Calculated properties

Nb9VO25 (space group P-1) was studied in HSE06 hybrid DFT, where its theoretical band gap equals 3.57 eV.
Ta2VO7 (space group P21/c) was studied in r2SCAN+U+rVV10, where its theoretical band gap equals 0.42 eV.
Within DD-RSH-CAM with spin-orbit coupling, BaZrSe3 (barium zirconium selenide) (space group Pnma) is found to have a theoretical band gap of 1.27 eV.
Within HSE06 hybrid DFT, TeS7 (space group P21) is found to have a theoretical band gap of 2.55 eV.
Within optB86b-vdW, Bi2TiO5 (space group P4mm) is found to have a theoretical band gap of 1.68 eV.
Within HSE06 hybrid DFT, Al2(CN2)3 (space group R-3c) is found to have a theoretical band gap of 4.19 eV.
ThVO4 (space group I41/amd) was studied in r2SCAN meta-GGA, where its theoretical band gap equals 0.40 eV.
Within r2SCAN+U, NbV7O8 (space group C2/m) is found to have a theoretical band gap of 0.53 eV.
Within r2SCAN+U, CrTcOF5 (space group P2/c) is found to have a theoretical band gap of 0.74 eV.
Hf5B2 (space group Cmmm) was studied in r2SCAN meta-GGA, where its theoretical band gap equals 0.00 eV.
Within r2SCAN meta-GGA, Fe7Rh4Ga (space group P-3m1) is found to have a theoretical band gap of 0.00 eV.
FeMoO3 (space group C2/m) was studied in HSE06 hybrid DFT, where its theoretical band gap equals 1.14 eV.
Ca2Pd5Au2Bi (space group P4/mbm) was studied in r2SCAN meta-GGA, where its theoretical band gap equals 0.00 eV.
Ba2Ca3O5 (space group R-3m) was studied in r2SCAN meta-GGA, where its theoretical band gap equals 3.35 eV.
NO2 (nitrogen(IV) oxide) (space group R-3) was studied in HSE06 hybrid DFT, where its theoretical band gap equals 2.64 eV.
Within r2SCAN meta-GGA, Y2Pd2O7 (space group Fd-3m) is found to have a theoretical band gap of 1.33 eV.